1. hexagonal LuHBr$_2$ (P6$_3$/mmc): rVV10 (remark: without LO-TO splitting) ω$_{max}$(Γ) 1124 cm-1
2. tetragonal intermetallic Zr$_3$Ni (P4/mmm): DFT-PBEsol formation energy from the elements -0.21 eV atom⁻¹
3. hexagonal zirconium monosulfide (ZrS) (P-62m): revTPSS (remark: doubtful: it includes the strain energy of another functional's geometry) formation energy from the elements -1.45 eV atom⁻¹
4. Na2CdSnBr6 (R3): PET-MAD-S 1.6 (machine-learned potential) volume 30.8 Å3/atom
5. rhombohedral cobalt hexafluorozirconate (CoZrF$_6$) (R-3), pressurized to 3 GPa: SCAN+rVV10 magnetization M 0.38 μB per atom
6. tetragonal rubidium magnesium phosphide RbMgP (P4/nmm): PET-OMat-S (machine-learned potential) formation energy from the elements -0.63 eV atom⁻¹
7. tetragonal intermetallic Sr$_2$CaCu (P4mm): DFT-PBEsol room-temperature resistivity 25.1 μΩ·cm
8. tetragonal intermetallic Ta$_3$NbMo$_2$ (P4/mmm): DFT-PBEsol elastic stiffness coefficient c$_{33}$ 328.1 GPa, elastic stiffness coefficient c$_{44}$ 55.22 GPa, VRH Poisson's ratio 0.368, speed of sound (longitudinal, polycrystalline) 4.763 km/s, isotropic aggregate V$_S$ 2.175 km/s, Debye characteristic temperature from elastic data 285.4 K
9. orthorhombic lead zinc sulfide PbZnS$_2$ (Pmn2$_1$), pressurized to 4 GPa: DFT-HSE06 calculated E$_{gap}$ 1.62 eV
10. Cd2AlBiO6 (R3): DFT-HSE06 volume 11.6 Å3/atom
11. triclinic intermetallic Pt$_5$Ga (P-1): WC density of electronic states g(E) within roughly 0.4 eV on either side of the Fermi level 0.876 states/eV per atom
12. KRbRuO2Cl4 (I-4m2): DFT-r2SCAN average high-frequency dielectric constant 2.946, n$_{avg}$ (long-wavelength limit, mean over directions) 1.716
13. OsAlO4 (P21/c): PBEsol+SOC magnetization M 0.07 μB per atom
14. cubic calcium silver arsenide CaAgAs (F-43m): DFT-PBEsol (remark: without LO-TO splitting) ω$_{max}$(Γ) 198 cm-1
15. rhombohedral rubidium yttrium oxide RbYO$_2$ (R-3m): WC calculated E$_{gap}$ 3.58 eV
16. MnNi5 (Cmmm): DFT-r2SCAN cell length a 3.527 Å, unit-cell parameter b 10.57 Å, lattice constant c 3.528 Å, crystallographic density D$_x$ 8.798 g cm⁻³, average distance from each atom to its closest neighbor 2.464 Å, shortest Mn–neighbor distance in the first coordination shell 2.494 Å